With HSE06 ΔSCF on r2SCAN+rVV10 geometries, we obtain for a surface Hf atom (bonded to 6 O, and to O of the adsorbate; 1.0 Å below the adsorbate-free surface's top heavy atom) beside reacted acetylacetone (enol) (split into C5H7O2 (on Hf) and H (on O)) on hydroxylated m-HfO2(001) at a bridging OH coverage of 7.6 nm⁻² (coverage 0.95 per nm²) (remark: its lab check passed, but had no case like this; other products may be lower; less sure for a transition metal in a compound) a Hf 4f7/2 BE shift from the substrate signal of 0.37 eV.

Calculations on a Hf atom (in Cl2Hf; bonded to 2 Cl, and to 2 O of the surface) of the adsorbed product of the step O-H* + O-HfCl3* → (O)2HfCl2* + HCl (earlier: HfCl4 binds at O-H and loses Cl as HCl) on (101) surface of α-cristobalite SiO2 with a single-silanol density of 4.9 nm⁻² (coverage 0.61 per nm²) with r2SCAN ΔSCF on r2SCAN+rVV10 geometries (remark: not checked against measurements; the product may have lower forms; less sure for a transition metal in a compound) yield a shift in Hf 4f7/2 core ionisation energy relative to hafnium attached to 4 Cl in HfCl4 gas of -0.97 eV, a Hf 4f7/2 BE shift, initial-state part (reference: Hf bonded to 4 Cl in gas-phase HfCl4) of -0.51 eV and a core-hole screening part of the Hf 4f7/2 CLS relative to Hf coordinated to 4 Cl in an isolated HfCl4 molecule of -0.46 eV.